First-principles data

HfZrO4 (Pc), Cr on Hf's site, polar orthorhombic phase, Hf and Zr in alternate (001) planes, charge -2, spin 2, about C1 symmetry, nucleus: O with 2 Zr at 2.06 to 2.18 Å and 1 Hf at 2.11 Å, 2.5 Å from the atom with the most spin; DD-PBE0 on HSE06 geometries; Fermi contact hyperfine coupling a<sub>iso</sub> of ¹⁷O -7.50 MHz; anisotropic part b of the ¹⁷O hyperfine interaction (A∥ = a<sub>iso</sub> + 2b) -1.08 MHz; local spin population from Voronoi analysis 0.038 electrons
polar orthorhombic HfO<sub>2</sub> (Pca2<sub>1</sub>), Ti<sub>Hf</sub>-N<sub>O</sub>, charge 0, spin 1/2, on the O site with 3 Hf at a mean 2.10 Å, about C1 symmetry, nucleus: O with 2 Hf at 2.04 to 2.14 Å and 1 Ti at 2.07 Å, 2.61 Å from the atom with the most spin; r2SCAN on HSE06 geometries (remark: this charge is never the stable one; the electron may be partly the host's own; in a test radical the isotropic part was over 25% off the all-electron value); Fermi contact hyperfine coupling a<sub>iso</sub> of ¹⁷O -10.7 MHz; anisotropic part b of the ¹⁷O hyperfine interaction (A∥ = a<sub>iso</sub> + 2b) -7.19 MHz